| Formula | Space group | Case | Functional | Remark | Result |
|---|---|---|---|---|---|
| HfGeO4 | P-421m | - | r2SCAN+rVV10 | - | calculated direct band gap 3.277 eV |
| orthorhombic Al$_{6}$AsP$_{5}$ | C222 | - | GGA-PBEsol | - | total (electronic + ionic) dielectric constant 11 |
| cubic CuMgNiZn | F-43m | pressurized to 2.5 GPa | PET-OMat-S (machine-learned potential) | - | lowest zone-center optical phonon frequency (negative if imaginary) 136.3 cm-1 |
| tetragonal Cu$_{2}$O$_{2}$Sr | I4$_{1}$/amd | - | LDA+U | - | lowest zone-center optical phonon frequency (negative if imaginary) 30.65 cm-1 |
| monoclinic IrPt$_{10}$Rh | C2/m | +3% equibiaxial strain in (001) | v2-sregTM | - | density of states within about 0.4 eV of the Fermi energy 1.527 states/eV per atom |
| orthorhombic Hf$_{2}$O$_{8}$TiZr | Cmm2 | +1.2% equibiaxial strain in (001) | HSE06 hybrid DFT | - | atomic volume 12 A^3/atom |
| rhombohedral As$_{3}$BiGaIn$_{3}$ | R3m | - | GGA-PBEsol | - | C$_{44}$ 21.61 GPa; Hill-averaged Poisson ratio 0.298; longitudinal sound velocity v$_{l}$ (polycrystalline) 3.712 km/s; transverse acoustic velocity v$_{T}$ in polycrystalline form 1.991 km/s; θ$_{D}$ from the mean sound velocity 215.4 K |
| orthorhombic Ga$_{2}$Mg$_{3}$Rh | Immm | +1% uniaxial deformation along [100] | r2SCAN+SOC | - | density of states within about 0.2 eV of the Fermi energy 0.428 states/eV per atom; strain-induced change in total energy -0.007 meV/atom; axial stress under uniaxial loading (tensile positive) 0.060 GPa |
| orthorhombic LuN$_{2}$OTa | Ima2 | - | GGA-PBEsol | - | hole conductivity effective mass (directional harmonic mean) 1.421 m_e; Voigt–Reuss–Hill shear modulus 108.2 GPa; aggregate Young's modulus Y (VRH) 280.3 GPa; Hill-averaged Poisson ratio 0.296; longitudinal sound velocity v$_{l}$ (polycrystalline) 5.796 km/s |
| monoclinic Cu$_{5}$Ir$_{2}$ | C2/m | - | r2SCAN meta-GGA | - | atomic volume 12 A^3/atom |
| Cu2Sb-type MnGeAl | P4/nmm | - | r2SCAN meta-GGA | - | lowest zone-center optical phonon frequency (negative if imaginary) -72.65 cm-1 |
| trigonal Hf$_{2}$S$_{4}$Se$_{2}$Sn | P-3m1 | [0001], [1-100] shear strain component = +3.6% | HSE06+D3 | - | calculated energy band gap 1.2 eV |
| trigonal Hf$_{2}$PtSe$_{8}$Sn | P3m1 | - | r2SCAN+rVV10 | - | m$_{e}$* 0.46 m_e |
| LiLuC2O6 | R-3 | +2.4% uniaxial strain along [0001] | CAM-B3LYP | - | calculated direct band gap 10.49 eV |
| monoclinic As$_{3}$AuO$_{8}$ | C2/m | - | HSE12s | doubtful | hole conductivity effective mass (directional harmonic mean) 5.956 m_e |
| hexagonal Al$_{3}$CuHf$_{3}$Si$_{2}$ | P-62m | - | SCAN+rVV10 | - | atomic volume 16 A^3/atom |
| trigonal F$_{6}$LaPbRb | P3 | - | SevenNet-0 (machine-learned potential) | - | Voigt–Reuss–Hill shear modulus 20.75 GPa; aggregate Young's modulus Y (VRH) 54.52 GPa; C$_{11}$ 77.71 GPa; C$_{12}$ 37.25 GPa; C$_{13}$ 31.88 GPa; C$_{33}$ 82.01 GPa |
| tetragonal HI$_{2}$Rb | I4/mcm | - | GGA-PBEsol | - | lowest zone-center optical phonon frequency (negative if imaginary) 21.44 cm-1; relative permittivity ε$_{r}$ (electronic contribution, averaged over directions) 3.496; static refractive index n(0) averaged over directions 1.870; n$_{e}$ − n$_{o}$ -0.284 |
| cubic BrCl$_{7}$Sr$_{4}$ | P-43m | - | DFT-LDA | doubtful: it includes the strain energy of another functional's geometry | mixing energy relative to SrCl$_{2}$ and SrBr$_{2}$ in the Fm-3m structure 7.624 meV/atom |
| tetragonal GeO$_{8}$SiSn$_{2}$ | I-4m2 | - | SevenNet-0 (machine-learned potential) | - | C$_{44}$ 67.22 GPa; Hill-averaged Poisson ratio 0.315; longitudinal sound velocity v$_{l}$ (polycrystalline) 7.159 km/s; transverse acoustic velocity v$_{T}$ in polycrystalline form 3.723 km/s; θ$_{D}$ from the mean sound velocity 549.4 K |
| tetragonal AlCo$_{2}$Pt | I-4m2 | - | GGA-PBEsol | - | magnetization M 0.7 μB/atom |
| MnFe2Ga | Fm-3m | on the lattice of MnFe2Si | SevenNet-l3i5 (machine-learned potential) | without LO-TO splitting | highest optical phonon frequency at Γ 284 cm-1 |
| monoclinic AgAlInMg | Cm | - | MACE-MPA-0 (machine-learned potential) | - | atomic volume 22 A^3/atom |
| tetragonal Fe$_{2}$PSiSr | I4mm | - | r2SCAN meta-GGA | - | E$_{form}$ -0.5 eV atom⁻¹ |